First-principles data

[r²SCAN+rVV10] C7H4FO5PZn2 (P2_1/c, #14): average Bader volume of Zn = 9.7 Å³, average Bader volume of H = 6.6 Å³, average Bader volume of C = 11.0 Å³, average Bader volume of P = 3.4 Å³, average Bader volume of O = 15.9 Å³, average Bader volume of F = 13.4 Å³
[DFT-r2SCAN] MgRhSi (magnesium rhodium silicide) (Pnma, #62): average Bader volume of Mg = 5.7 Å³, average Bader volume of Rh = 23.3 Å³, average Bader volume of Si = 16.9 Å³
[DFT-r2SCAN] Y2Ta4Ga3N3 (yttrium tantalum gallium nitride) (C2/c, #15): average Bader volume of Y = 14.7 Å³, average Bader volume of Ta = 14.7 Å³, average Bader volume of Ga = 20.0 Å³, average Bader volume of N = 11.0 Å³
[r²SCAN+rVV10] Ca3IBr5 (Cmmm, #65): average Bader volume of Ca = 14.0 Å³, average Bader volume of I = 52.2 Å³, average Bader volume of Br = 42.8 Å³
[DFT-r2SCAN] Y2Mo2Si2C (C2/m): average Bader volume of Y = 15.1 Å³, average Bader volume of Mo = 17.6 Å³, average Bader volume of Si = 21.5 Å³, average Bader volume of C = 14.5 Å³
[DFT-r2SCAN] La6Pt5 (C2/m): average Bader volume of La = 25.9 Å³, average Bader volume of Pt = 33.8 Å³
[r²SCAN+rVV10] K2NaSb (potassium sodium antimonide) (P6_3/mmc, #194): average Bader volume of K = 26.1 Å³, average Bader volume of Na = 14.1 Å³, average Bader volume of Sb = 80.9 Å³
[DFT-r2SCAN] intermetallic Zr2PtZn16 (R3m, #160): average Bader volume of Zr = 16.5 Å³, average Bader volume of Pt = 21.0 Å³, average Bader volume of Zn = 14.1 Å³